formula, symmetry, system, method, remark, result
Co16Ni2P9, Cm, close pair, r2SCAN, -, DOS within ~0.4 eV of EF 0.536 states/eV per atom; electron spin polarization in an energy window around EF -49.59 %; total spin magnetic moment of the cell 8.282 μB; largest local magnetic moment (spin contribution) 1.481 μB; energy change ΔE on forming the pair from isolated defects -0.153 eV
AlGa3La2Rh4, "P-4m2, tetragonal", -, r2SCAN, -, DOS within ~0.4 eV of EF 0.519 states/eV per atom
HfK3O9Ta2, "P-3m1, trigonal", "Ru_Ta, 1 out of 6", r2SCAN, -, DOS within ~0.4 eV of EF 0.274 states/eV per atom
Cu3Mg4Rh, "P4/mmm, tetragonal", -, HISS, -, DOS within ~0.4 eV of EF 0.317 states/eV per atom
C3In2N3Zr8, "P-3m1, trigonal", "neutral v_C (site 2 of 2), 48-atom supercell", r2SCAN+SOC, -, DOS within ~0.4 eV of EF 0.316 states/eV per atom
As3NbP3Ta5, "P3m1, trigonal", -, HSE12s, -, DOS within ~0.4 eV of EF 0.139 states/eV per atom
CN2NbTa2, "P3m1, trigonal", -, PBEsol, -, DOS within ~0.4 eV of EF 0.407 states/eV per atom
Co6CuTi5, "C2/m, monoclinic", "neutral v_Co (13-fold site), 24-atom supercell", PBEsol, -, DOS within ~0.4 eV of EF 0.857 states/eV per atom
Ti3Sn6S6P2Se10, Cm, far pair, r2SCAN+D3(BJ), -, DOS within ~0.4 eV of EF 0.225 states/eV per atom
FeNb6Sn2, "P31m, trigonal", "Ga_Sn, 1 out of 6", SOGGA11, -, DOS within ~0.4 eV of EF 0.785 states/eV per atom
Ag2Ca3Ga, "P4/mmm, tetragonal", "La_Ca (next to 8 Ag), 8.33% La doping", r2SCAN, doubtful, DOS within ~0.4 eV of EF 0.630 states/eV per atom
AgCu6Ir, "P4/mmm, tetragonal", -, PBEsol, -, DOS within ~0.4 eV of EF 0.622 states/eV per atom